r²SCAN+rVV10 run on silanol-terminated SiO2(101) in the α-cristobalite structure, αOH = 4.9 OH/nm² (single silanols only), reaction O-AlMe(OiPr)* + OH → O-Al(OH)(OiPr)* + Me (ligand's substitution by a radical; following O-H* + AlMe2(OiPr) → O-AlMe(OiPr)* + CH4; the grafted Al is bonded to one O and one OH of the surface), surface supercell of 1.63 nm² (remark: not checked against measurements; a barrierless path may exist; an electron probably moves on adsorption; the saddle may be that of another motion; the surface has already gained unpaired spins) finished: activation energy with respect to the adsorbed reactant = 0.37 eV